DFT results

According to harmonic transition-state theory on rev-vdW-DF2, the reaction W(cyclo[CCHCHCHCH])(Cp)* → W(Cp)* + cyclo[CCHCHCHCH]* on W(110) (remark: this method missed its lab check on barriers; an adsorbate's ring lies on the surface, and has nearly left its metal) has a 200 °C forward rate constant, log10(k/s⁻¹) of 3.0, a 300 °C forward rate constant, log10(k/s⁻¹) of 4.7 and a 400 °C forward rate constant, log10(k/s⁻¹) of 6.0.

At the harmonic transition-state theory on rev-vdW-DF2 level, SiH₂I₂* → SiH₂I* + I* on the Ni-terminated (100) surface of δ-Ni₂Si (b < a < c setting) with 2.9 CH₂CHCH₂/nm² preadsorbed (1.05 nm² cell) (remark: this method missed its lab check on clean surfaces' barriers; the barrier may be too high, as the path starts above the reactants' lowest state; the saddle has no imaginary mode on a rigid slab; the layer rearranges into a higher form than its reference, and a lower one may exist; the barrier may be too low, as DFT didn't follow the whole path) shows a log10(reaction probability per collision from the gas) at 300 °C, site blocking by the layer ignored of -1.0.

At the r2SCAN on HSE06 geometries level, the complex formed by substitutional Ge on the Zr site and an O-site vacancy in monoclinic ZrO₂ (charge +1, spin 1/2, on the O site with 3 Zr at a mean 2.09 Å, about C1 symmetry, nucleus: O with 3 Zr at 2.10 to 2.20 Å, 2.45 Å from the atom with the most spin) (remark: this charge is never the stable one) shows a site spin magnetisation (Voronoi-cell integration) of 0.046 electrons.

According to dielectric-dependent range-separated hybrid r2SCAN, an adatom of Al on the S face on free-standing monolayer WSSe (Janus 2H) (remark: depends on the cell's size; a charge is only barely stable; such values missed their lab check) has a (0/1−) defect level above the top of the valence band of 2.75 eV, a (0/1−) defect level below the bottom of the conduction band of 0.01 eV and a vacuum-referenced (0/-1) charge transition level of -3.36 eV.

According to DD-r2SCAN, the complex formed by substitutional Y on the Al site and an O-site vacancy in sapphire (Al₂O₃) (net spin 1 μB at charge -1 and 0 μB at charge -2) (remark: the spin is unsure; a lower electronic state was found; such values missed their lab check) has a relaxation energy in charge state -1, from the equilibrium geometry of charge state -2 of 1.27 eV, a SHR in charge state -1, from the geometry of charge state -2 of 21, a ħΩ (charge -1, -1/-2 configuration coordinate) of 52 meV, a relaxation energy in charge state -2, from the equilibrium geometry of charge state -1 of 1.23 eV, a SHR in charge state -2, from the geometry of charge state -1 of 20 and a ħΩ (charge -2, -1/-2 configuration coordinate) of 52 meV.

At the transition-state theory on r2SCAN+rVV10 level, the ligand transfer O* + POCl3 → O-POCl2* + Cl*, which hands Cl to a top In atom (originally bonded to 5 O) on bare bixbyite In2O3(111) (1.78 nm² cell) (remark: not checked against measurements; the ligand ends on another atom) shows a log10 of the barrier-crossing rate constant in s⁻¹ from the initial state, 150 °C of 8.6, a log10 of the barrier-crossing rate constant in s⁻¹ from the initial state, 250 °C of 9.3 and a log10 of the barrier-crossing rate constant in s⁻¹ from the initial state, 350 °C of 9.8.

According to r2SCAN meta-GGA, the complex formed by a C-on-Si antisite and substitutional Cl on the C site in 4H-SiC (on the hexagonal site of C and the quasi-cubic site of Si, net spin 1 μB at charge 0 and 0 μB at charge -1) (remark: the same atoms are lower as another defect; depends on the cell's size; such energies were too low in their lab check) has an E_abs for electron photoemission to the conduction band from q = -1 (vertical) of 0.63 eV and a vertical photoluminescence energy for hole capture at charge -1 of 1.97 eV.

According to r2SCAN meta-GGA, a Si dangling bond (backed by three O) with added OH near the interface of SiO2 on Si0.5Ge0.5(001) strained to Si (3.2 Å into the amorphous SiO2 from interface 2) (remark: one site in one model; shallow levels aren't counted; a lower structure may be missing) has a stable charge from the valence band maximum to the conduction band minimum of Si₀.₅Ge₀.₅ of 0.00 e.

At the r2SCAN+rVV10 level, the band of the bend of SiH bonded to Ge and two Si (2 modes per cell) at the reacting site after the step Si2H6(g) → Si2H5* + H* (at two bonded surface atoms (bare Ge and bare Ge)) on otherwise H-terminated Si(110) (1.3 nm² cell) (remark: not checked against measurements; the product may have lower forms) shows an absolute IR intensity A per cell (E-field perpendicular to the surface) of 1.9 km/mol.

At the r2SCAN+rVV10 with HSE06 band edges level, interstitial Cr in 2H-MoTe₂ in P6₃/mmc (with the pure elements as reservoirs) (remark: a lower state may be missing; not checked against measurements) shows a formation energy (EF = Eg/2) of 1.62 eV and a lowest-formation-energy charge state at midgap of 1 e.

At the harmonic transition-state theory on rev-vdW-DF2 level, the reaction CH3N(CH3)CH2CH2NCH2* → CH3N(CH3)CH2CH2NCH* + H* on Al-terminated Ni2Al3(10-11) (remark: this method missed its lab check on barriers) shows a 200 °C forward rate constant, log10(k/s⁻¹) of 6.7, a 300 °C forward rate constant, log10(k/s⁻¹) of 7.8, a 400 °C forward rate constant, log10(k/s⁻¹) of 8.6, a log10 of the site-normalized backward rate constant in s⁻¹ at unit coverages, 300 °C of 4.8 and a log10 of the reactive sticking probability at 300 °C of 0.0.

At the r2SCAN meta-GGA level, Al on Ti's site next to Mg on Ti's site in tetragonal SrTiO3 in I4/mcm (charge -1) (remark: such values missed their lab check) shows an O 1s EB(defective) − EB(pristine) in the initial-state picture for an atom 1.0 Å from the defect centre of 2.07 eV, an initial-state O 1s core-level binding energy shift relative to pristine bulk for an atom 2.5 Å from the defect center (3rd highest value among 3 inequivalent site types at that distance) of -0.20 eV, an initial-state O 1s core-level shift (ΔBE) from pristine bulk for one atom in the shell 2.5 Å from the defect center, ranked 2nd of the shell's 3 site classes by decreasing value of -0.07 eV, an initial-state O 1s core-level binding-energy shift relative to the perfect crystal (single atom 2.5 Å from the defect center, highest value among 3 inequivalent sites at that distance) of 2.35 eV, an O 1s EB(defective) − EB(pristine) in the initial-state picture for an atom 2.7 Å from the defect centre of -0.25 eV and an initial-state O 1s core-level binding energy shift relative to pristine bulk for an atom 2.8 Å from the defect center (3rd highest value among 3 inequivalent site types at that distance) of -0.36 eV.

At the harmonic transition-state theory on RPBE//rev-vdW-DF2 level, TaCl₅* → TaCl₄* + Cl* on TaSi₂(101̄2), Si-terminated, 6.5 CH₃ nm⁻² precoverage (1.53 nm² cell) (remark: the surface itself rearranges; the layer rearranges into a higher form than its reference, and a lower one may exist; getting through the layer probably has a higher barrier; no saddle, and the path may rise further; may be too fast, as any rise to the separated fragments isn't counted; the reactant is unbound in this method, so this means little) shows a 200 °C forward rate constant, log10(k/s⁻¹) of -19.3, a 300 °C forward rate constant, log10(k/s⁻¹) of -14.2 and a 400 °C forward rate constant, log10(k/s⁻¹) of -10.6.

According to HSE06 hybrid DFT, the complex formed by a substitutional Si atom and interstitial H in Ge-I (in its lowest form at each charge) has a change in defect formation energy at -1.5% volumetric strain under hydrostatic deformation, charge state -1, Fermi level at the VBM of 0 meV, a change in defect formation energy at +1.5% volumetric strain under hydrostatic deformation, charge state -1, Fermi level at the VBM of -3 meV, a change in defect formation energy at -2% biaxial strain in the (001) plane, most favorable orientation, charge state -1, Fermi level at the VBM of -109 meV, a change in defect formation energy at +2% biaxial strain in the (001) plane, most favorable orientation, charge state -1, Fermi level at the VBM of -190 meV, a change in defect formation energy at -1% strain under uniaxial stress along [110] for charge state -1, most favorable orientation, Fermi level at the VBM of -74 meV and a change in defect formation energy at +1% strain under uniaxial stress along [110] for charge state -1, most favorable orientation, Fermi level at the VBM of -50 meV.

At the ωB97M-V/SMD//B3LYP-D4 level, the aqueous cleavage of the Si-H bond of SiH(GeH3)(OH)-H (a cluster model of SiGe) by F⁻ (3 further explicit waters, etchant at 1 mol/L, associative path) (remark: this method missed its lab check) shows a relative Gibbs energy of the pre-reactive complex (25 °C, separated reactants as zero) of 13.2 kJ/mol, a Gibbs free energy at 25 °C of adduct intermediate Int1 referenced to the infinitely separated reactants of 28.7 kJ/mol, a relative free energy of the bond-cleaved second intermediate bearing a new group on its center (25 °C, sum of isolated reactants set to zero) of 78.3 kJ/mol, a ΔG‡ of TS3 (step with 2 H transfers) with respect to the separated reactants at 25 °C of 81.5 kJ/mol and a relative free energy of the product complex (PC) at 25 °C, with the sum of the isolated reactants set to zero of -46.3 kJ/mol.

According to HSE06 hybrid DFT, an O vacancy near the SiO₂/strained-Si₀.₇₅Ge₀.₂₅(001) interface, strain set by Si (5.7 Å into the amorphous SiO2 from interface 1, total charge 0, reaction: Si-Si + a free H atom → Si• + H-Si, or a bridge of H) (remark: one path at one site in one model; may include a change elsewhere in the stack; not checked against measurements) has an EIS relative to neutral site + free H atom of 0.03 eV, a TS energy vs. the neutral site alone plus a free H atom of 0.07 eV and a final-state energy relative to the neutral site and a free H atom of -1.71 eV.